## Ti3CBi (Cmcm)
r2SCAN meta-GGA results
volumetric mass density: 7.49 g/cc
formation energy with respect to competing phases: -9 meV/atom
cohesive energy: 5.38 eV per atom
Fermi-level density of states: 0.57 per eV per atom

## Sr3P4 (Fdd2)
r²SCAN+rVV10 results
shear modulus: 30 GPa
E: 75 GPa

## Fe2Ir (Cmcm)
r2SCAN meta-GGA results
volumetric mass density: 12.90 g/cc
formation energy with respect to competing phases: 20 meV/atom
cohesive energy: 5.64 eV per atom
Fermi-level density of states: 0.41 per eV per atom

## Sc4V2O9 (P-3c1)
the RPA on the spins' coupling (on r²SCAN+U's orbitals) results
RPA energy gain of ferromagnetic over antiparallel alignment: -6 meV per magnetic atom

## CaY2BeO5 (Pna21)
r2SCAN meta-GGA results
magnetic moment per atom: 0.00 Bohr magnetons per atom

## AgMg2GaSe4 (I-42m)
r²SCAN+rVV10 results
incompressibility: 55 GPa

## fluorite-type NbH2 (Fm-3m)
the relaxation of a second structure type (r²SCAN) results
DFT bandgap difference (rutile-type minus original structure): 0.00 eV
relative change in volume on going to the rutile phase: 15.0 %

## ScAg2 (I4/mmm)
r2SCAN meta-GGA results
incompressibility: 99 GPa